Calculated properties

[HSE06 on r2SCAN+rVV10 geometries] polar Pca2₁ ZrO2 containing Sr on 6.25% of cation sites together with compensating O-site vacancies on 3.12% of O sites, (001) film at -2% biaxial strain, one quasi-random Zr30Sr2O62 cell, lowest unconstrained path found for polarization reversal in 32 formula units (remark: not checked against measurements; the path passes a structure below both polar states): polarisation switching barrier = 13.6 meV per formula unit
[r²SCAN] polar Pca2₁ Hf0.5Zr0.5O2 containing Mg on 3.12% of cation sites together with compensating O-site vacancies on 1.56% of O sites, (001) film at +1% biaxial strain, one quasi-random Zr16Hf15MgO63 cell, uniform polarization reversal with oxygen crossing the cation planes, through Pbcm (remark: not checked against measurements): polarisation switching barrier = 161.5 meV per formula unit, energy offset of the reversed-polarization state from the starting state, without dopant migration = 0.6 meV per formula unit, P_s along c (ΔP/2) = 69.0 μC/cm2
[PBEsol] Ca/Zr co-substituted wurtzite GaN with cation-site fractions of 8.33% Ca and 8.33% Zr, (0001) film at 0% biaxial strain, one quasi-random Ga40Ca4Zr4N48 cell, uniform polarization reversal through the layered hexagonal structure (remark: not checked against measurements): polarisation switching barrier = 409.8 meV per formula unit, energy offset of the reversed-polarization state from the starting state, without dopant migration = 12.5 meV per formula unit, P_s along c (ΔP/2) = 123.0 μC/cm2
[r²SCAN] Pca2₁ Hf0.5Zr0.5O2 with an uncompensated oxygen-vacancy concentration of 3.12% of the O sublattice, (111) film at +2% biaxial strain, one quasi-random Hf16Zr16O62 cell, uniform polarization reversal with the polar and spacer layers swapping roles (remark: not checked against measurements; another path to the same state is lower): polarisation switching barrier = 68.1 meV per formula unit
[HSE06 on r2SCAN+rVV10 geometries] wurtzite AlN doped with Zr (6.25% of cation sites), charge-compensated by cation vacancies (2.08% of cation sites), (0001) film at +1% biaxial strain, one quasi-random Al44Zr3N48 cell, lowest unconstrained path found for polarization reversal in 48 formula units (remark: not checked against measurements): polarisation switching barrier = 73.0 meV per formula unit
[HSE06 on r2SCAN+rVV10 geometries] Be/Si co-substituted wurtzite AlN with cation-site fractions of 25% Be and 25% Si, stress-free, one quasi-random Al24Be12Si12N48 cell, lowest unconstrained path found for polarization reversal in 48 formula units (remark: not checked against measurements): polarisation switching barrier = 85.0 meV per formula unit
[r2SCAN+rVV10] polar Pca2₁ HfO2 containing La on 6.25% of cation sites together with compensating O-site vacancies on 1.56% of O sites, (111) film at -3% biaxial strain, one quasi-random Hf30La2O63 cell, lowest unconstrained path found for polarization reversal in 32 formula units (remark: not checked against measurements): polarisation switching barrier = 22.2 meV per formula unit
[LDA] Zn/W co-substituted wurtzite GaN with cation-site fractions of 6.25% Zn and 2.08% W, stress-free, one quasi-random Ga44Zn3WN48 cell, lowest unconstrained path found for polarization reversal in 48 formula units (remark: not checked against measurements): polarisation switching barrier = 110.9 meV per formula unit
[r²SCAN] polar orthorhombic (Pca21) ZrO2 with La on 3.12% of the cation sites, Sc on 3.12% of the cation sites and compensating vacancies on 1.56% of the O sites, stress-free, one quasi-random Zr30LaScO63 cell, uniform polarization reversal with the polar and spacer layers swapping roles (remark: not checked against measurements): polarisation switching barrier = 38.0 meV per formula unit, energy offset of the reversed-polarization state from the starting state, without dopant migration = 15.6 meV per formula unit, P_s along c (ΔP/2) = 46.0 μC/cm2
[r2SCAN+rVV10] Pca2₁ ZrO2 with 12.5% Ti on the cation sites, (111) film at 0% biaxial strain, one quasi-random Zr28Ti4O64 cell, uniform polarization reversal with oxygen crossing the cation planes, through Pbcm (remark: not checked against measurements): polarisation switching barrier = 105.7 meV per formula unit, energy offset of the reversed-polarization state from the starting state, without dopant migration = 0.1 meV per formula unit, P_s along c (ΔP/2) = 70.9 μC/cm2, out-of-plane spontaneous polarisation = 41.3 μC/cm2
[r2SCAN+rVV10] wurtzite AlN with Nd on 4.17% of the cation sites, stress-free, one quasi-random Al46Nd2N48 cell, uniform polarization reversal through the layered hexagonal structure (remark: not checked against measurements): polarisation switching barrier = 253.0 meV per formula unit, energy offset of the reversed-polarization state from the starting state, without dopant migration = 0.0 meV per formula unit, P_s along c (ΔP/2) = 131.7 μC/cm2
[PBEsol] Pca2₁ Hf0.5Zr0.5O2 with 12.5% Ti on the cation sites, (111) film at 0% biaxial strain, one quasi-random Hf14Zr14Ti4O64 cell, uniform polarization reversal with the polar and spacer layers swapping roles (remark: not checked against measurements; another path to the same state is lower): polarisation switching barrier = 56.5 meV per formula unit
[PBEsol] polar Pca2₁ HfO2 containing Y on 12.5% of cation sites together with compensating O-site vacancies on 3.12% of O sites, (001) film at 0% biaxial strain, one quasi-random Hf28Y4O62 cell, uniform polarization reversal through the tetragonal structure (remark: not checked against measurements; the tetragonal structure is distorted): polarisation switching barrier = 37.0 meV per formula unit, energy offset of the reversed-polarization state from the starting state, without dopant migration = 33.9 meV per formula unit, P_s along c (ΔP/2) = 38.1 μC/cm2
[HSE06 on r2SCAN+rVV10 geometries] polar orthorhombic (Pca21) Hf0.5Zr0.5O2 with La on 6.25% of the cation sites and H on 3.12% of the anion sites, stress-free, one quasi-random Hf15Zr15La2O62H2 cell, uniform polarization reversal with oxygen crossing the cation planes, through Pbcm (remark: not checked against measurements): polarisation switching barrier = 167.5 meV per formula unit
[r²SCAN] polar Pca2₁ HfO2 containing La on 12.5% of cation sites together with compensating O-site vacancies on 3.12% of O sites, (001) film at 0% biaxial strain, one quasi-random Hf28La4O62 cell, lowest unconstrained path found for polarization reversal in 32 formula units (remark: not checked against measurements): polarisation switching barrier = 77.2 meV per formula unit
[r2SCAN+rVV10] Ca/Hf co-substituted wurtzite AlN with cation-site fractions of 8.33% Ca and 8.33% Hf, (0001) film at +1% biaxial strain, one quasi-random Al40Ca4Hf4N48 cell, lowest unconstrained path found for polarization reversal in 48 formula units (remark: not checked against measurements): polarisation switching barrier = 68.9 meV per formula unit
[HSE06 on r2SCAN+rVV10 geometries] wurtzite ZnS with Mg on 25% of the cation sites, stress-free, one quasi-random Zn36Mg12S48 cell, uniform polarization reversal through the layered hexagonal structure (remark: not checked against measurements): polarisation switching barrier = 272.2 meV per formula unit
[r²SCAN] polar Pca2₁ HfO2 containing Nd on 6.25% of cation sites together with compensating O-site vacancies on 1.56% of O sites, (111) film at 0% biaxial strain, one quasi-random Hf30Nd2O63 cell, lowest unconstrained path found for polarization reversal in 32 formula units (remark: not checked against measurements): polarisation switching barrier = 53.1 meV per formula unit
[LDA] cation-codoped polar orthorhombic HfO2 containing Sc (3.12% of cation sites) and V (3.12% of cation sites), stress-free, one quasi-random Hf30ScVO64 cell, uniform polarization reversal with oxygen crossing the cation planes, through Pbcm (remark: not checked against measurements): polarisation switching barrier = 152.2 meV per formula unit, energy offset of the reversed-polarization state from the starting state, without dopant migration = -0.6 meV per formula unit, P_s along c (ΔP/2) = 69.9 μC/cm2
[r²SCAN] Ca/Zr co-substituted wurtzite AlN with cation-site fractions of 8.33% Ca and 8.33% Zr, (0001) film at -1% biaxial strain, one quasi-random Al40Ca4Zr4N48 cell, lowest unconstrained path found for polarization reversal in 48 formula units (remark: not checked against measurements): polarisation switching barrier = 71.5 meV per formula unit
[LDA] Pca2₁ HfO2 with 12.5% Ti on the cation sites, (001) film at -2% biaxial strain, one quasi-random Hf28Ti4O64 cell, uniform polarization reversal through the tetragonal structure (remark: not checked against measurements; the tetragonal structure is distorted): polarisation switching barrier = 98.3 meV per formula unit, energy offset of the reversed-polarization state from the starting state, without dopant migration = 1.8 meV per formula unit, P_s along c (ΔP/2) = 65.1 μC/cm2
[r²SCAN] polar Pca2₁ Hf0.75Zr0.25O2 containing Ca on 3.12% of cation sites together with compensating O-site vacancies on 1.56% of O sites, stress-free, one quasi-random Hf23Zr8CaO63 cell, lowest unconstrained path found for polarization reversal in 32 formula units (remark: not checked against measurements): polarisation switching barrier = 52.1 meV per formula unit
[r²SCAN] polar Pca2₁ Hf0.5Zr0.5O2 containing Ba on 3.12% of cation sites together with compensating O-site vacancies on 1.56% of O sites, (111) film at +3% biaxial strain, one quasi-random Zr16Hf15BaO63 cell, uniform polarization reversal with the polar and spacer layers swapping roles (remark: not checked against measurements): polarisation switching barrier = 32.6 meV per formula unit, energy offset of the reversed-polarization state from the starting state, without dopant migration = 10.3 meV per formula unit, P_s along c (ΔP/2) = 36.9 μC/cm2
[LDA] wurtzite AlN with Hf on 2.08% of the cation sites and C on 2.08% of the anion sites, stress-free, one quasi-random Al47HfCN47 cell, lowest unconstrained path found for polarization reversal in 48 formula units (remark: not checked against measurements): polarisation switching barrier = 86.7 meV per formula unit
[PBEsol] cation-codoped polar orthorhombic Hf0.5Zr0.5O2 containing Sr (6.25% of cation sites) and W (6.25% of cation sites), stress-free, one quasi-random Hf14Zr14Sr2W2O64 cell, uniform polarization reversal with oxygen crossing the cation planes, through Pbcm (remark: not checked against measurements): polarisation switching barrier = 129.1 meV per formula unit, energy offset of the reversed-polarization state from the starting state, without dopant migration = 1.3 meV per formula unit, P_s along c (ΔP/2) = 68.1 μC/cm2
[LDA] polar orthorhombic (Pca21) Hf0.5Zr0.5O2 with Er on 6.25% of the cation sites and compensating vacancies on 1.56% of the O sites, (001) film at -2% biaxial strain, one quasi-random Hf15Zr15Er2O63 cell, uniform polarization reversal with the polar and spacer layers swapping roles (remark: not checked against measurements): polarisation switching barrier = 43.9 meV per formula unit, energy offset of the reversed-polarization state from the starting state, without dopant migration = 22.8 meV per formula unit, P_s along c (ΔP/2) = 55.8 μC/cm2
[r²SCAN] wurtzite ZnO doped with La (8.33% of cation sites), charge-compensated by cation vacancies (4.17% of cation sites), stress-free, one quasi-random Zn42La4O48 cell, uniform polarization reversal through the layered hexagonal structure (remark: not checked against measurements): polarisation switching barrier = 126.7 meV per formula unit, energy offset of the reversed-polarization state from the starting state, without dopant migration = 16.4 meV per formula unit, P_s along c (ΔP/2) = 87.0 μC/cm2
[r²SCAN] Ca/Ge co-substituted wurtzite AlN with cation-site fractions of 16.7% Ca and 16.7% Ge, stress-free, one quasi-random Al32Ca8Ge8N48 cell, uniform polarization reversal through the layered hexagonal structure (remark: not checked against measurements): polarisation switching barrier = 310.6 meV per formula unit, energy offset of the reversed-polarization state from the starting state, without dopant migration = -9.8 meV per formula unit, P_s along c (ΔP/2) = 125.6 μC/cm2
[r2SCAN+rVV10] cation-codoped polar orthorhombic HfO2 containing Al (6.25% of cation sites) and Ta (6.25% of cation sites), (001) film at -2% biaxial strain, one quasi-random Hf28Al2Ta2O64 cell, uniform polarization reversal with the polar and spacer layers swapping roles (remark: not checked against measurements): polarisation switching barrier = 90.1 meV per formula unit, energy offset of the reversed-polarization state from the starting state, without dopant migration = 9.1 meV per formula unit, P_s along c (ΔP/2) = 56.9 μC/cm2
[LDA] Mg/Hf co-substituted wurtzite AlN with cation-site fractions of 8.33% Mg and 8.33% Hf, (0001) film at 0% biaxial strain, one quasi-random Al40Mg4Hf4N48 cell, lowest unconstrained path found for polarization reversal in 48 formula units (remark: not checked against measurements): polarisation switching barrier = 81.9 meV per formula unit
[HSE06 on r2SCAN+rVV10 geometries] w-ZnO:Ca with Ca at 25% of cation sites, (0001) film at -2% biaxial strain, one quasi-random Zn36Ca12O48 cell, lowest unconstrained path found for polarization reversal in 48 formula units (remark: not checked against measurements): polarisation switching barrier = 41.4 meV per formula unit
[PBEsol] polar orthorhombic (Pca21) HfO2 with Sc on 6.25% of the cation sites and compensating vacancies on 1.56% of the O sites, (111) film at -1% biaxial strain, one quasi-random Hf30Sc2O63 cell, lowest unconstrained path found for polarization reversal in 32 formula units (remark: not checked against measurements): polarisation switching barrier = 24.9 meV per formula unit